DFT results

Task: estimate the rev-vdW-DF2//r2SCAN+rVV10 result for the reaction C5H14NSi* + H2 → SiMe3(NMe2) + H* at a full inhibitor layer of (dimethylamino)trimethylsilane (bound by SiMe3(NMe2) → SiC5H14N* + ½ H2; 2.0 per nm²) on clean (110) surface of tungsten (A = 1.48 nm² per cell) (remark: r2SCAN+rVV10 missed its lab check on layers' densities and losses).
Answer: reaction energy to the adsorbed products, relative to the separated reactants -0.44 eV, net reaction energy with reactants and products at infinite separation 0.46 eV and product desorption energy 0.91 eV

Task: estimate the transition-state theory on r2SCAN+rVV10 result for the reaction MoO2(acac)2 → C10H13MoO6* + H* (by C-H scission, on the surface's metal atoms; MoO2(acac)2 = bis(acetylacetonato)dioxomolybdenum) on bare TiN(100) (1.78 nm² cell, gas at 10 Pa) (remark: this method missed its lab check on sticking probabilities; crowded by its periodic images; with estimated vibrations).
Answer: log10 of the rate constant of the reverse reaction in s⁻¹ at 250 °C 3.5 and log10 of the reactive sticking probability at 250 °C 0.0

Task: estimate the HSE06-D3(BJ)//r2SCAN+rVV10 result for the reaction O-H* + Ru(tmm)(CO)3 → O-Ru(CO)3(tmm·H)* (Ru(tmm)(CO)3 = tricarbonyl(trimethylenemethane)ruthenium) on HfO2(-111) (monoclinic, hydroxylated, terminal OH 2.3/nm², bridging OH 2.3/nm²) (A = 1.31 nm² per cell) (remark: r2SCAN+rVV10 missed its lab check on barriers; a lower path may exist; the adsorbed and transition states count from slightly different forms of the surface; the reference surface relaxed to a lower form; the surface rearranged as it relaxed).
Answer: ΔE‡ (from the adsorbed state) 1.36 eV

Q: What does transition-state theory on rev-vdW-DF2//r2SCAN+rVV10 give for the reaction [C8H18O3P]* + Mo(CO)6 → [C8H18O3P]Mo(CO)5* + CO at a full inhibitor layer of octylphosphonic acid (bound by OctPO3H2 + OH* → PC8H18O3* + H2O; 4.1 per nm²), less one molecule per cell, on amorphous SiO2 surface with an OH density of 4.1 nm⁻² (lateral cell area 1.45 nm², under 10 Pa of gas) (remark: not checked against measurements; an unconfirmed saddle; one patch of a glass that a learned potential made; the reference layer relaxed to a lower form; the separated products may be too high; the slab has a lower form; with estimated vibrations)?
A: The log10(net TOF / s⁻¹) at 150 °C, without competing reactions is -20.2, the log10(net TOF / s⁻¹) at 250 °C, without competing reactions is -16.4 and the log10(net TOF / s⁻¹) at 350 °C, without competing reactions is -13.8.

Task: estimate the optB88-vdW//r2SCAN+rVV10 result for the reaction [C4H9S]* + Ta(NtBu)(NMe2)3 → NMe2* + [C4H9S]Ta(NtBu)(NMe2)2 (Ta(NtBu)(NMe2)3 = (tert-butylimido)tris(dimethylamido)tantalum) at a full inhibitor layer of butanethiol (bound by BuSH → C4H9S* + ½ H2; 5.7 per nm²), less one molecule per cell, on clean (0001) surface of ruthenium (A = 1.57 nm² per cell) (remark: not checked against measurements; from a constrained structure, not a true saddle).
Answer: saddle-point energy relative to the isolated reactants 4.26 eV and ΔE‡ (from the adsorbed state) 5.29 eV